Computed values

[r2SCAN+rVV10] MnPtS4 in C2/m, at 300 K: single-grain lattice thermal conductivity κl (a axis, 100 nm grain) = 4.9 W m-1 K-1, κL ∥ b (within one 100 nm grain) = 34 W m-1 K-1, lattice thermal conductivity along the c axis within a single 100 nm grain = 17 W m-1 K-1
[r²SCAN] orthorhombic Mg2GaSbN4 in Pmn21, at 600 K: single-grain lattice thermal conductivity κl (a axis, 100 nm grain) = 17 W m-1 K-1, κL ∥ b (within one 100 nm grain) = 7.9 W m-1 K-1, lattice thermal conductivity along the c axis within a single 100 nm grain = 12 W m-1 K-1
[r2SCAN+U+rVV10] CaPbMnCl6 in P-31c, at 300 K: single-grain lattice thermal conductivity κl (a axis, 100 nm grain) = 0.78 W m-1 K-1, κL ∥ b (within one 100 nm grain) = 0.78 W m-1 K-1, lattice thermal conductivity along the c axis within a single 100 nm grain = 0.76 W m-1 K-1
[r²SCAN] Ba3P6O6N8 in P-3, at 300 K: single-grain lattice thermal conductivity κl (a axis, 100 nm grain) = 3.7 W m-1 K-1, κL ∥ b (within one 100 nm grain) = 3.7 W m-1 K-1, lattice thermal conductivity along the c axis within a single 100 nm grain = 1.8 W m-1 K-1
[r²SCAN] orthorhombic Sr2BiAlS5 in Cmc21, at 600 K: single-grain lattice thermal conductivity κl (a axis, 100 nm grain) = 1.3 W m-1 K-1, κL ∥ b (within one 100 nm grain) = 0.48 W m-1 K-1, lattice thermal conductivity along the c axis within a single 100 nm grain = 0.50 W m-1 K-1
[r²SCAN] MgCdS2 in P3m1, at 300 K: single-grain lattice thermal conductivity κl (a axis, 100 nm grain) = 8.6 W m-1 K-1, κL ∥ b (within one 100 nm grain) = 8.6 W m-1 K-1, lattice thermal conductivity along the c axis within a single 100 nm grain = 4.0 W m-1 K-1
[r2SCAN+U] trigonal BaCoOsO6 in P312, at 300 K: single-grain lattice thermal conductivity κl (a axis, 100 nm grain) = 5.0 W m-1 K-1, κL ∥ b (within one 100 nm grain) = 5.0 W m-1 K-1, lattice thermal conductivity along the c axis within a single 100 nm grain = 2.3 W m-1 K-1
[r²SCAN] trigonal TlAs2O6 in P-31m, at 300 K: single-grain lattice thermal conductivity κl (a axis, 100 nm grain) = 6.9 W m-1 K-1, κL ∥ b (within one 100 nm grain) = 6.9 W m-1 K-1, lattice thermal conductivity along the c axis within a single 100 nm grain = 0.56 W m-1 K-1
[r²SCAN] orthorhombic gallium monoxide in Immm, at 300 K: single-grain lattice thermal conductivity κl (a axis, 100 nm grain) = 8.2 W m-1 K-1, κL ∥ b (within one 100 nm grain) = 8.2 W m-1 K-1, lattice thermal conductivity along the c axis within a single 100 nm grain = 6.3 W m-1 K-1
[r²SCAN] tetragonal LaCdSbO in P4/nmm, at 300 K: single-grain lattice thermal conductivity κl (a axis, 100 nm grain) = 2.0 W m-1 K-1, κL ∥ b (within one 100 nm grain) = 2.0 W m-1 K-1, lattice thermal conductivity along the c axis within a single 100 nm grain = 0.89 W m-1 K-1
[r²SCAN] tetragonal Li6MoN4 in P42/nmc, at 300 K: single-grain lattice thermal conductivity κl (a axis, 100 nm grain) = 6.2 W m-1 K-1, κL ∥ b (within one 100 nm grain) = 6.2 W m-1 K-1, lattice thermal conductivity along the c axis within a single 100 nm grain = 6.6 W m-1 K-1
[r²SCAN] orthorhombic Mg3CdO4 in Pmn21, at 300 K: single-grain lattice thermal conductivity κl (a axis, 100 nm grain) = 9.1 W m-1 K-1, κL ∥ b (within one 100 nm grain) = 7.2 W m-1 K-1, lattice thermal conductivity along the c axis within a single 100 nm grain = 12 W m-1 K-1
[r2SCAN+U] monoclinic LaCo3O6 in C2/m, at 300 K: single-grain lattice thermal conductivity κl (a axis, 100 nm grain) = 30 W m-1 K-1, κL ∥ b (within one 100 nm grain) = 25 W m-1 K-1, lattice thermal conductivity along the c axis within a single 100 nm grain = 7.7 W m-1 K-1
[r2SCAN+rVV10] monoclinic Ba2Sn3S8 in C2/m, at 300 K: single-grain lattice thermal conductivity κl (a axis, 100 nm grain) = 1.4 W m-1 K-1, κL ∥ b (within one 100 nm grain) = 1.4 W m-1 K-1, lattice thermal conductivity along the c axis within a single 100 nm grain = 1.8 W m-1 K-1
[r²SCAN] orthorhombic CaLaGaO4 in Pnma, at 600 K: single-grain lattice thermal conductivity κl (a axis, 100 nm grain) = 1.9 W m-1 K-1, κL ∥ b (within one 100 nm grain) = 3.2 W m-1 K-1, lattice thermal conductivity along the c axis within a single 100 nm grain = 2.5 W m-1 K-1
[r²SCAN] tetragonal BaMnAsF in P4/nmm, at 300 K: single-grain lattice thermal conductivity κl (a axis, 100 nm grain) = 4.8 W m-1 K-1, κL ∥ b (within one 100 nm grain) = 4.8 W m-1 K-1, lattice thermal conductivity along the c axis within a single 100 nm grain = 2.3 W m-1 K-1
[r²SCAN] CaIr2P2 in P3221, at 300 K: single-grain lattice thermal conductivity κl (a axis, 100 nm grain) = 2.3 W m-1 K-1, κL ∥ b (within one 100 nm grain) = 2.3 W m-1 K-1, lattice thermal conductivity along the c axis within a single 100 nm grain = 4.2 W m-1 K-1
[r²SCAN] Nd4N2Se3 in C2/c, at 300 K: single-grain lattice thermal conductivity κl (a axis, 100 nm grain) = 1.4 W m-1 K-1, κL ∥ b (within one 100 nm grain) = 1.5 W m-1 K-1, lattice thermal conductivity along the c axis within a single 100 nm grain = 1.7 W m-1 K-1
[r2SCAN+U] monoclinic NiAu2GeO4 in P2/m, at 600 K: single-grain lattice thermal conductivity κl (a axis, 100 nm grain) = 5.5 W m-1 K-1, κL ∥ b (within one 100 nm grain) = 6.5 W m-1 K-1, lattice thermal conductivity along the c axis within a single 100 nm grain = 5.5 W m-1 K-1
[r²SCAN] La2SnS5 in Pbam, at 300 K: single-grain lattice thermal conductivity κl (a axis, 100 nm grain) = 1.2 W m-1 K-1, κL ∥ b (within one 100 nm grain) = 1.4 W m-1 K-1, lattice thermal conductivity along the c axis within a single 100 nm grain = 2.7 W m-1 K-1
[r2SCAN+U] rhombohedral cobalt metatitanate in R-3, at 300 K: single-grain lattice thermal conductivity κl (a axis, 100 nm grain) = 6.3 W m-1 K-1, κL ∥ b (within one 100 nm grain) = 6.3 W m-1 K-1, lattice thermal conductivity along the c axis within a single 100 nm grain = 5.8 W m-1 K-1
[r²SCAN] tetragonal CoGa2Se4 in I-4, at 300 K: single-grain lattice thermal conductivity κl (a axis, 100 nm grain) = 4.3 W m-1 K-1, κL ∥ b (within one 100 nm grain) = 4.3 W m-1 K-1, lattice thermal conductivity along the c axis within a single 100 nm grain = 5.5 W m-1 K-1
[r2SCAN+rVV10] rhombohedral indium monosulfide in R-3m, at 600 K: single-grain lattice thermal conductivity κl (a axis, 100 nm grain) = 4.3 W m-1 K-1, κL ∥ b (within one 100 nm grain) = 4.3 W m-1 K-1, lattice thermal conductivity along the c axis within a single 100 nm grain = 0.58 W m-1 K-1
[r²SCAN] monoclinic Ca3Al2P4 in C2/c, at 300 K: single-grain lattice thermal conductivity κl (a axis, 100 nm grain) = 1.9 W m-1 K-1, κL ∥ b (within one 100 nm grain) = 2.1 W m-1 K-1, lattice thermal conductivity along the c axis within a single 100 nm grain = 1.8 W m-1 K-1
[r2SCAN+rVV10] tetragonal HgCdSe2 in P-4m2, at 300 K: single-grain lattice thermal conductivity κl (a axis, 100 nm grain) = 0.71 W m-1 K-1, κL ∥ b (within one 100 nm grain) = 0.71 W m-1 K-1, lattice thermal conductivity along the c axis within a single 100 nm grain = 0.49 W m-1 K-1
[r²SCAN] orthorhombic Sr5Ga2N4 in Cmce, at 300 K: single-grain lattice thermal conductivity κl (a axis, 100 nm grain) = 2.1 W m-1 K-1, κL ∥ b (within one 100 nm grain) = 2.1 W m-1 K-1, lattice thermal conductivity along the c axis within a single 100 nm grain = 1.2 W m-1 K-1
[r²SCAN] trigonal Zn2PdF6 in P-31m, at 300 K: single-grain lattice thermal conductivity κl (a axis, 100 nm grain) = 4.6 W m-1 K-1, κL ∥ b (within one 100 nm grain) = 4.6 W m-1 K-1, lattice thermal conductivity along the c axis within a single 100 nm grain = 3.9 W m-1 K-1
[r²SCAN] Sc6IrO12 in R-3, at 300 K: single-grain lattice thermal conductivity κl (a axis, 100 nm grain) = 4.1 W m-1 K-1, κL ∥ b (within one 100 nm grain) = 4.1 W m-1 K-1, lattice thermal conductivity along the c axis within a single 100 nm grain = 4.9 W m-1 K-1
[r²SCAN] monoclinic tristrontium tungstate in P21/c, at 300 K: single-grain lattice thermal conductivity κl (a axis, 100 nm grain) = 1.4 W m-1 K-1, κL ∥ b (within one 100 nm grain) = 1.4 W m-1 K-1, lattice thermal conductivity along the c axis within a single 100 nm grain = 1.5 W m-1 K-1
[r²SCAN] SrAlRuO6 in P312, at 300 K: single-grain lattice thermal conductivity κl (a axis, 100 nm grain) = 3.0 W m-1 K-1, κL ∥ b (within one 100 nm grain) = 3.0 W m-1 K-1, lattice thermal conductivity along the c axis within a single 100 nm grain = 1.8 W m-1 K-1
[r²SCAN] tetragonal SrTiN2 in P4/nmm, at 300 K: single-grain lattice thermal conductivity κl (a axis, 100 nm grain) = 8.0 W m-1 K-1, κL ∥ b (within one 100 nm grain) = 8.0 W m-1 K-1, lattice thermal conductivity along the c axis within a single 100 nm grain = 5.8 W m-1 K-1
[r²SCAN] SnB4S7 in Pmn21, at 600 K: single-grain lattice thermal conductivity κl (a axis, 100 nm grain) = 1.1 W m-1 K-1, κL ∥ b (within one 100 nm grain) = 2.2 W m-1 K-1, lattice thermal conductivity along the c axis within a single 100 nm grain = 2.2 W m-1 K-1